DFT results

Ta3Te [Pm-3n, no. 223]
functional: GGA-PBE
formation energy per atom: 0.08 eV per atom

ThZn4 [I4/mmm, no. 139]
functional: GGA-PBE
formation energy per atom: -0.29 eV per atom

CsTcO(OH)F2 [P2_1/m, no. 11]
functional: r²SCAN
formation energy per atom: -2.06 eV per atom

SrFeH8 [P4_2/nmc, no. 137]
functional: GGA-PBE
formation energy per atom: -0.20 eV per atom

Ag3PS4 [Pmn21]
functional: r²SCANh
formation energy per atom: -0.30 eV per atom

NiFe2F6 [P4_2/mnm, no. 136]
functional: r²SCAN+U
formation energy per atom: -2.46 eV per atom

Li7NbO6 [R3, no. 146]
functional: r²SCAN
formation energy per atom: -2.32 eV per atom

K2NiP2 [Cmcm]
functional: r²SCAN+rVV10
formation energy per atom: -0.58 eV per atom